Calculated properties

HSE06 on r2SCAN geometries gives an extra Ga atom in amorphous InGaZnO4 (charge +3, Fermi level at mid-gap, mean over cells' lowest sites) (remark: not checked against measurements; a learned potential made the glass) a dissolution energy with respect to a free Ga atom of -7.42 eV. r²SCAN predicts that an O atom (bonded to 2 In and 2 Zn; 2.55 Å from the defect) at an O vacancy holding one H (charge +1; as H on metal; the missing O was bonded to 2 In and 1 Ga; nearest metals Ga at 1.7 Å, In at 2.0 Å, In at 2.4 Å, Ga at 3.3 Å and Zn at 3.8 Å) in amorphous InGaZnO4 of low density (4.75 g/cm³) (remark: such values missed their lab check; a learned potential made the glass) has a C_Q(¹⁷O) of 3.70 MHz and an EFG tensor asymmetry of 0.44. transition-state theory with Eckart tunneling on r2SCAN-D4//ωB97X-D3(BJ) predicts that the gas-phase ligand exchange SiH(N(CH3)2)3 + AlH3 → SiH2(N(CH3)2)2 + AlH2(N(CH3)2) (remark: not checked against measurements; overstated, as the saddle lies below the reactants) has a log₁₀[k∞(100 °C)/(cm³ molec⁻¹ s⁻¹)] of -9.4, a log₁₀[k∞(200 °C)/(cm³ molec⁻¹ s⁻¹)] of -9.4, a log₁₀[k∞(300 °C)/(cm³ molec⁻¹ s⁻¹)] of -9.8 and a log₁₀[k∞(400 °C)/(cm³ molec⁻¹ s⁻¹)] of -10.4. harmonic transition-state theory on rev-vdW-DF2 gives the reaction CH3CH2CH2CH3* → CH3CH2CH2CH2* + H* on Al-terminated γ-TiAl(110) (remark: this method missed its lab check on barriers) a lg(k_fwd/s⁻¹) at 200 °C of -2.6, a lg(k_fwd/s⁻¹) at 300 °C of -0.1, a lg(k_fwd/s⁻¹) at 400 °C of 1.7 and a log10 of the reaction probability per gas-surface collision at 300 °C of -12.8. harmonic transition-state theory on RPBE//rev-vdW-DF2 gives the reaction CH3CHCHC(CH3)O* → CH3CCHC(CH3)O* + H* on Al/Rh-terminated RhAl(110) a lg(k_fwd/s⁻¹) at 200 °C of 5.7, a lg(k_fwd/s⁻¹) at 300 °C of 7.1, a lg(k_fwd/s⁻¹) at 400 °C of 8.0, a log10 of the reverse rate constant in s⁻¹ at 300 °C, per site at unit coverages of 7.7 and a log10 of the reaction probability per gas-surface collision at 300 °C of -10.5. r2SCAN+rVV10 gives tetragonal (P42/nmc) Hf0.5Zr0.5O2 with La on 6.25% of the cation sites and compensating vacancies on 1.56% of the O sites (clamped to the polar phase's (111) plane at +2% biaxial strain, in its own lowest orientation, one quasi-random Hf15Zr15La2O63 cell) (remark: the tetragonal cell is distorted, and is tetragonal only on average) an effective CN of O of 3.2 and a mean bond length around O of 2.144 angstrom. r2SCAN+rVV10//rev-vdW-DF2 predicts that the reaction Ta(N(CH3)2)5* + H* → Ta(N(CH3)2)4* + HN(CH3)2* on Al-terminated Al3Ta(110) (remark: the same calculation in rev-vdW-DF2 missed its lab check; the saddle is only one stage's, and another may be higher; a lower minimum lies just before the saddle; DFT didn't follow the whole path) has an activation energy relative to the separately adsorbed reactants of 0.79 eV. ωB97M-V//ωB97X-D3(BJ) gives the gas-phase dissociation Hdmamp → (CH3)2NCH2C(CH3)2 + OH (parent molecule: 1-dimethylamino-2-methyl-2-propanol) (remark: not checked against measurements) a bond strength (BDE, 0 K) of 4.03 eV.